First-principles data

- non-crystalline SiO2 with 4.1 F atoms per square nanometre, ligand transfer F* + B(CH3)3 → CH3* + BF(CH3)2, which hands CH3 to a top Si atom (originally bonded to 3 O and 1 F), surface area of 1.45 nm² per cell: ωB97M-V//r²SCAN+rVV10 (remark: r2SCAN+rVV10 missed its lab check on barriers; one patch of a glass that a learned potential made; the surface is metastable, as it has a lower form) activation barrier (from the adsorbed state) 2.04 eV, transition-state energy (relative to the separated reactants) 1.54 eV, reverse barrier (from the adsorbed products) 2.25 eV, overall barrier (largest rise from any state to a later one, desorption included) 2.04 eV